Computed values

orthorhombic gallium vanadate (110) surface (Cmcm, orthorhombic), 4.6 Å film by SOGGA => ionization potential 8.26 eV
hexagonal CaPtP (11-20) surface (P-6m2, hexagonal), 10.0 Å film by v2-sregTM => work function 4.09 eV
Ta3B4 (Immm), In substituting for Ta (7-fold site), 6.67% In by mBEEF => density of states within about 0.4 eV of the Fermi level 0.243 states/eV per atom
triclinic BaAu₂SnSeS₃ (P1, triclinic) by PET-OMat-S (machine-learned potential) => bulk modulus 24 GPa
tetragonal chromium mononitride (110) surface (I4/m, tetragonal), 15.9 Å film by PBEsol+DMFT => largest lasting moment of a d shell in the paramagnet 0.894 μB, largest instantaneous moment of a d shell 2.118 μB, mass enhancement of the quasiparticles 1.581
orthorhombic Pd₅Al₃ (Pbam, orthorhombic), tin dopant on a palladium site (next to 6 Al and 7 Pd), 1 in 20 by v2-sregTM => density of states within about 0.4 eV of the Fermi level 0.344 states/eV per atom
tetragonal Ta₄CuGa (I422, tetragonal), neutral missing copper atom, 24-atom cell by PBEsol => density of states within about 0.4 eV of the Fermi level 0.798 states/eV per atom
cubic mercury(II) fluoride (Fm-3m, cubic), zinc dopant on a mercury site, 1 in 16 by HSE06 (remark: doubtful: it includes the strain energy of another functional's geometry) => substitution energy -2.68 eV
triclinic Cu₂CdGeSSe₃ (P1, triclinic) by LDA => calculated gap between filled and empty levels 0.037 eV
monoclinic NiRu₂Cu₂Al₅ (Cm, monoclinic) by PET-OMat-S (machine-learned potential) => elastic Debye temperature 421.5 K
trigonal WTiSiC₃ (11-20) surface (P3m1, trigonal), 9.5 Å film by sX-LDA => calculated band gap 0.00 eV
rhombohedral In₃Se₄ (R-3m, rhombohedral) by LDA (remark: doubtful: it includes the strain energy of another functional's geometry) => energy of formation -0.54 eV per atom
orthorhombic SrZrCu₁₀ (Pmmm, orthorhombic), palladium dopant on a copper site (site 2 of 5), 1 in 20 by HSE06 => density of states within about 0.4 eV of the Fermi level 0.406 states/eV per atom
orthorhombic ordered Hf₀.₂Ti₀.₈N (010) surface (Immm, orthorhombic), 8.6 Å film by PBEsol => work function 2.69 eV
hexagonal RbLiCrO₄ (P6₃, hexagonal), zinc dopant on a lithium site, 1 in 6 by PBEsol => substitution energy 2.26 eV
orthorhombic Rh₂Sb (Pnma, orthorhombic) by N12 (remark: doubtful: it includes the strain energy of another functional's geometry) => energy of formation -0.53 eV per atom